Computed values

Calculations on Sn substituting for Nb (site 2 of 2) in NbSe2 (space group P63/mmc) (1 in 12) with r2SCAN+rVV10 yield a D(E) averaged from about 0.4 eV below to about 0.4 eV above EF of 0.563 states/eV per atom.